Calculated properties

When AsSe2 [P21] is calculated with r²SCAN+rVV10, the ⟨V_Bader⟩(As) is 20.6 Å3 and the ⟨V_Bader⟩(Se) is 28.1 Å3.

When Mn2PdAu2 [C2/m, monoclinic] is calculated with DFT-r2SCAN, the main component Vzz of the EFG tensor at Mn is -0.75 ×10²¹ V/m², the EFG asymmetry (Mn) is 0.84, the magnitude of e²qQ/h at the Mn site is 5.98 MHz, the highest-frequency Mn NQR line is 1.62 MHz, the main component Vzz of the EFG tensor at Pd is 5.85 ×10²¹ V/m² and the EFG asymmetry (Pd) is 0.85.

When Sr2Fe(BO3)2 [C2/m] is calculated with DFT-HSE06, the calculated band gap is 3.69 eV.

We ran DFT-r2SCAN on V5CrRu4 [P4/mmm, tetragonal] and found that its shear modulus is 105 GPa, its modulus of elasticity is 271 GPa, its ν is 0.29, its crystal density is 8.92 g/cc, its bulk modulus (K) is 214 GPa and its A^U is 0.05.